GGA-PBE run on ScSb, (001) film, about 12 Å thick, with Al for the outermost Sc finished: work function = 5.06 eV
r2SCAN+rVV10 run on ZrRuP in Pnma, (001) surface, 3.6 Å film finished: work function = 3.32 eV
DFT-LDA run on Mo3Al(010) slab in Immm, film 6.6 angstroms in thickness finished: work function = 5.02 eV
GGA-PBEsol run on NiHg2CdPb2 in R-3m, (11-20) surface, 9.3 Å film finished: work function = 4.11 eV